compound & space group & system & functional & remark & result \\
\hline
LiMnAs & P4/nmm & (100) surface, 3.8 Å film & DFT (r2SCAN) & not the ground state & magnetic moment per atom 1.3 μB/atom \\
Sn3GeO8 & #71 & neutral Sn monovacancy (site 2 of 2), simulation box of 24 atoms & DFT (PBEsol) & - & total spin magnetic moment of the cell 3.994 Bohr magnetons; maximum site-projected spin moment 0.517 Bohr magnetons \\